DFT results

1. reaction CHC* → CH* + C* on Al/Cu-terminated θ-CuAl2(101): optB88-vdW//rev-vdW-DF2 (remark: not checked against measurements; the surface itself rearranges) reaction energy at infinite separation of the adsorbed species 0.33 eV
2. otherwise uncovered germanium (001) surface with 2×1 periodicity, reaction I* + H* → HI(g) (recombinative desorption) at the two atoms of one dimer (Ge-I and Sn-H), 2.56 nm² cell: RPBE//r²SCAN+rVV10 (remark: not checked against measurements) reaction energy to the separated products 1.14 eV, ΔE(ads. products), pre-desorption reaction energy 1.12 eV, ΔE_des of the gaseous product 0.02 eV
3. CH3NCH* → CH3N* + CH* on Al-terminated NiAl(100): optB88-vdW//rev-vdW-DF2 (remark: not checked against measurements) reaction energy at infinite separation of the adsorbed species -0.13 eV
4. the reaction SiClF3* → SiF3* + Cl* on Si-terminated tetragonal WSi2(112) precovered with 9.6 F per nm², 1.24 nm² cell: r²SCAN+rVV10//rev-vdW-DF2 (remark: not checked against measurements; the surface itself rearranges; the layer rearranges into a higher form than its reference, and a lower one may exist; an adsorbed state may be short-lived; may include a further rebuilding of the surface) reaction energy at infinite separation of the adsorbed species 0.38 eV
5. dissociation of adsorbed PH2 into adsorbed PH and H on Cu(111): rev-vdW-DF2 (remark: not checked against measurements) reaction energy at infinite separation of the adsorbed species -0.08 eV
6. reaction Ru(chd)(CO)2* → Ru(chd)(CO)* + CO* on Al/Ru-terminated RuAl(110), chd: 1,3-cyclohexadiene: optB88-vdW//rev-vdW-DF2 (remark: this method puts whole depositions too far uphill) reaction energy at infinite separation of the adsorbed species -0.18 eV
7. amorphous La2Si2O7, reaction Si-O + HBr → Si-Br + H-O of one molecule with one Si-O bond, at one 1.66 Å bond picked as typical, with the attacked Si bonded to 4 O, and the leaving O to 2 Si at an angle of 118° to the bond: r²SCAN on r²SCAN+rVV10 geometries (remark: the same calculation in r2SCAN+rVV10 missed its lab check on reaction energies; a learned potential made the glass; other bonds change too; the search is unsure in glasses with a metal) energy of reaction from the separated gas molecule and glass, negative when energetically favored 1.38 eV
8. the reaction cyclo[C(CH3)CHCCHCH]* → cyclo[C(CH2)CHCCHCH]* + H* on Al-terminated D023-ZrAl3(110): RPBE//rev-vdW-DF2 (remark: not checked against measurements) reaction energy at infinite separation of the adsorbed species 0.70 eV
9. reaction Si2H6* → 2 SiH3* on Si-terminated CoSi2(111) precovered with 1.3 iPr-amd per nm², 1.49 nm² cell, iPr-amd: N,N'-diisopropylacetamidinate: r²SCAN+rVV10//rev-vdW-DF2 (remark: not checked against measurements) reaction energy at infinite separation of the adsorbed species -1.70 eV
10. m-ZrO2(-111), clean surface, ligand transfer O* + SiF4 → O-SiF3* + F*, which hands F to a top Zr atom (originally bonded to 6 O), 1.33 nm² cell: ωB97M-V//r²SCAN+rVV10 (remark: not checked against measurements; the ligand ends on another atom) E_rxn at the lowest-energy site found, separated reactants → product -2.30 eV
11. surface reaction H2O2(ads) → 2 OH(ads) on Rh(111) with CH2CHCH2 preadsorbed at a coverage of 3.0 nm⁻², 1.01 nm² cell: optB88-vdW//rev-vdW-DF2 (remark: not checked against measurements) reaction energy at infinite separation of the adsorbed species -2.73 eV
12. Si2H6* dissociation to 2 SiH3* on the Si-terminated (112) surface of tetragonal MoSi2 with 6.5 Br adatoms per nm², 1.24 nm² cell: optB88-vdW//rev-vdW-DF2 (remark: not checked against measurements; the surface itself rearranges; the layer rearranges into a higher form than its reference, and a lower one may exist; the layer has a lower arrangement that the search missed) reaction energy at infinite separation of the adsorbed species 0.15 eV
13. NO* + * → N* + O* on Pt(111), with * a surface site: r²SCAN+rVV10//rev-vdW-DF2 (remark: not checked against measurements) reaction energy at infinite separation of the adsorbed species -0.35 eV
14. CH3CH2CH2CH2_ads → CH3CH2CH2CH_ads + H_ads on aluminum-terminated Ni2Al3(10-11): rev-vdW-DF2 (remark: not checked against measurements) reaction energy at infinite separation of the adsorbed species -0.01 eV
15. CH3OH* dissociation to CH3O* + H* on CO/Ru(0001) with 9.8 CO species/nm², 1.02 nm² cell: RPBE//rev-vdW-DF2 (remark: not checked against measurements) reaction energy at infinite separation of the adsorbed species -0.18 eV
16. the reaction CC(O)CCO* → CC(C)O* + CO* on Ir(100): r²SCAN+rVV10//rev-vdW-DF2 (remark: not checked against measurements) reaction energy at infinite separation of the adsorbed species -0.84 eV